Calculated properties

[DFT (PBEsol)] TiGeSi [F222]: maximum distance from Si to its first-shell neighbors = 2.811 Å
[DFT (PBE)] orthorhombic SnSiO4 [Cmmm], +1% (010) biaxial strain: maximum distance from Si to its first-shell neighbors = 1.892 Å, ε⊥ (normal to the (010) plane) = -0.209 %